DFT results

methylated amorphous SiO2 (a model of SiOCH), with 2.8 Si-CH3 and 1.4 OH per nm², reaction C3H9OSi* + H* → C3H10OSi at a full inhibitor layer of (dimethylamino)trimethylsilane (bound by SiMe3(NMe2) + H* → SiC3H9* + C2H7N; 0.7 per nm²), 1.45 nm² cell | optB88-vdW//r2SCAN+rVV10 (remark: r2SCAN+rVV10 missed its lab check on layers' densities and losses; from a constrained structure, not a true saddle; one patch of a glass that a learned potential made; the products lie above the transition state; the saddle may be that of another motion; the slab may have a lower form) | activation barrier 5.29 eV
Si(110) with a single hydrogen atom chemisorbed on each first-layer silicon atom, etch step (*Si)(*SiH)SiF2 + HCl(g) → (*SiH)SiClF2 + *SiH (HCl breaking the Si-Si back bond; once the site has reacted with 1 HF), lateral cell size: 1.25 nm² | RPBE//r2SCAN+rVV10 (remark: r2SCAN+rVV10 missed its lab check on barriers) | activation barrier (from the adsorbed state) 2.08 eV | transition-state energy (relative to the separated reactants) 2.10 eV | reverse barrier 3.39 eV